Computed values

Calculations on Cu2InAlO4 (R-3m) with PET-OMat-S+D3(BJ) (machine-learned potential) yield a bulk modulus of 145 GPa.
Calculations on NbW2 (I4/mmm) with DFT (PBEsol) yield a bulk modulus of 275 GPa.
Calculations on zincblende cadmium selenide with DFT (PBEsol) yield a bulk modulus of 53 GPa. Experimentally, CdSe (P63mc) has a bulk modulus of 55 GPa.
Calculations on ordered Sc0.5Al0.5N (P-4m2) with DFT (PBEsol) yield a bulk modulus of 169 GPa.